## Li2Cu2NpSe4 (C2/m)
r2SCAN results
largest sphere-integrated spin magnetisation: 3.11 μ_B